crystal  space group  case  method  remark  result
TlEuS2  R-3m  dilute Sc solute  r2SCAN+rVV10  it replaces Eu; with a chemical potential of -5.21 eV for the replaced atom  enthalpy of dissolution of the solute from its elemental form -5.71 eV
ordered TiGe1.5Si0.5  #51  V in dilute solid solution  DFT-r2SCAN  it replaces Ti; with a chemical potential of -1.33 eV for the replaced atom  enthalpy of dissolution of the solute from its elemental form -0.07 eV
SrRuO3  Pnma  dilute As solute  DFT-r2SCAN  it replaces Ru; with a chemical potential of -1.27 eV for the replaced atom  enthalpy of dissolution of the solute from its elemental form -1.07 eV
Ag  Fm-3m  dilute Al solute  DFT-r2SCAN  it replaces Ag  enthalpy of dissolution of the solute from its elemental form -0.14 eV; solution energy E_sol at solute saturation 0.17 eV; change in volume on solute incorporation -2.4 Å³ per solute atom; strongest impurity–vacancy binding energy (vacancy on a neighbouring site) 0.01 eV
Al1 Hf2 Si2  #71  Pd in dilute solid solution  DFT-r2SCAN  it replaces Al; with a chemical potential of -0.01 eV for the replaced atom  enthalpy of dissolution of the solute from its elemental form -1.85 eV
La3 Ni3 Zn1  #63  In in dilute solid solution  DFT-r2SCAN  it replaces Zn; with a chemical potential of -0.55 eV for the replaced atom  enthalpy of dissolution of the solute from its elemental form -0.84 eV
Cu3 Mn1  #221  In in dilute solid solution  DFT-r2SCAN  it replaces Mn; with a chemical potential of -0.18 eV for the replaced atom  enthalpy of dissolution of the solute from its elemental form -0.15 eV
rock-salt TiC  #225  dilute O substitutional on C  DFT-r2SCAN  with a chemical potential of -0.93 eV for the replaced atom  enthalpy of dissolution of the solute from its elemental form -5.59 eV
L21 Co2MnAl  -  Si in dilute solid solution  DFT-r2SCAN  it replaces Al; with a chemical potential of -1.0 eV for the replaced atom  enthalpy of dissolution of the solute from its elemental form -1.74 eV
Ru5 Si3  #55  Y in dilute solid solution  DFT-r2SCAN  it replaces Si; with a chemical potential of -1.32 eV for the replaced atom  enthalpy of dissolution of the solute from its elemental form 0.45 eV
In1 N1 Zr2  #194  Al in dilute solid solution  DFT-r2SCAN  it replaces In; with a chemical potential of -0.57 eV for the replaced atom  enthalpy of dissolution of the solute from its elemental form -0.41 eV
ε-TaN  #189  dilute Zr substitutional on Ta  DFT-r2SCAN  with a chemical potential of -1.69 eV for the replaced atom  enthalpy of dissolution of the solute from its elemental form -3.06 eV
W2C  P-31m  dilute Ga solute  DFT-r2SCAN  it replaces W; with a chemical potential of 0.0 eV for the replaced atom  enthalpy of dissolution of the solute from its elemental form 1.63 eV
CaAg2Ge2  I4/mmm  dilute La solute  DFT-r2SCAN  it replaces Ca; with a chemical potential of -1.68 eV for the replaced atom  enthalpy of dissolution of the solute from its elemental form -2.66 eV
CaAuBi  F-43m  dilute Hf solute  r2SCAN+rVV10  it replaces Ca; with a chemical potential of -2.34 eV for the replaced atom  enthalpy of dissolution of the solute from its elemental form 0.20 eV
Fe6 Ge5  #12  Ta in dilute solid solution  DFT-r2SCAN  it replaces Fe; with a chemical potential of -0.1 eV for the replaced atom  enthalpy of dissolution of the solute from its elemental form -0.40 eV
C1 Mo2  #162  Ru in dilute solid solution  DFT-r2SCAN  it replaces Mo; with a chemical potential of -0.02 eV for the replaced atom  enthalpy of dissolution of the solute from its elemental form 0.72 eV
Ti3Al  Pmmn  dilute Cu solute  DFT-r2SCAN  it replaces Al; with a chemical potential of -1.13 eV for the replaced atom  enthalpy of dissolution of the solute from its elemental form 0.17 eV
ScCo3C  Pm-3m  dilute V solute  DFT-r2SCAN  it replaces Co; with a chemical potential of 0.0 eV for the replaced atom  enthalpy of dissolution of the solute from its elemental form -0.05 eV
BaAs3  C2/m  dilute Sc solute  r2SCAN+rVV10  it replaces Ba; with a chemical potential of -3.07 eV for the replaced atom  enthalpy of dissolution of the solute from its elemental form -1.09 eV
AlB2-type ZrB2  #191  dilute La substitutional on Zr  DFT-r2SCAN  with a chemical potential of -3.19 eV for the replaced atom  enthalpy of dissolution of the solute from its elemental form 1.00 eV
L12 CrPt3  Pm-3m  dilute Al solute  DFT-r2SCAN  it replaces Cr; with a chemical potential of -1.19 eV for the replaced atom  enthalpy of dissolution of the solute from its elemental form -2.66 eV
Au3 Ba1 Ge1  #129  V in dilute solid solution  DFT-r2SCAN  it replaces Au; with a chemical potential of -0.32 eV for the replaced atom  enthalpy of dissolution of the solute from its elemental form 0.43 eV
hexagonal Sb2Te  -  Hf in dilute solid solution  r2SCAN+rVV10  it replaces Sb; with a chemical potential of 0.0 eV for the replaced atom  enthalpy of dissolution of the solute from its elemental form -1.48 eV
TiFe6Ge6  P6/mmm  dilute S solute  DFT-r2SCAN  it replaces Ge; with a chemical potential of 0.0 eV for the replaced atom  enthalpy of dissolution of the solute from its elemental form -0.06 eV
Al8 Cu4 Er1  #139  La in dilute solid solution  DFT-r2SCAN  it replaces Er; with a chemical potential of -1.85 eV for the replaced atom  enthalpy of dissolution of the solute from its elemental form -1.72 eV
Al1 Ca1 Pt1  #62  Zn in dilute solid solution  DFT-r2SCAN  it replaces Al; with a chemical potential of -0.78 eV for the replaced atom  enthalpy of dissolution of the solute from its elemental form -0.24 eV
Ga2 Ni1 Y1  #63  V in dilute solid solution  DFT-r2SCAN  it replaces Ga; with a chemical potential of -0.81 eV for the replaced atom  enthalpy of dissolution of the solute from its elemental form 0.68 eV
Co1 Mn2 Sn1  #44  Nb in dilute solid solution  DFT-r2SCAN  it replaces Co; with a chemical potential of -0.48 eV for the replaced atom  enthalpy of dissolution of the solute from its elemental form -0.51 eV
Ni2 P1  #189  Sn in dilute solid solution  DFT-r2SCAN  it replaces P; with a chemical potential of -0.6 eV for the replaced atom  enthalpy of dissolution of the solute from its elemental form 0.92 eV
chalcopyrite CuInSe2  #122  Pt in dilute solid solution  DFT-r2SCAN  it replaces In; with a chemical potential of -1.78 eV for the replaced atom  enthalpy of dissolution of the solute from its elemental form 0.55 eV
cubic TiAl3  -  Sn in dilute solid solution  DFT-r2SCAN  it replaces Al; with a chemical potential of -0.22 eV for the replaced atom  enthalpy of dissolution of the solute from its elemental form 1.12 eV